DFT results

- low-density a-InGaZnO$_{4}$ (ρ = 5.53 g/cm³), O atom (bonded to 1 In, 1 Ga and 2 Zn at 1.85 to 2.28 Å), quenched sample no. 2, free of defects: r2SCAN with semicore states (remark: such values missed their lab check; a learned potential made the glass) ¹⁷O QCC (C_Q) -3.86 MHz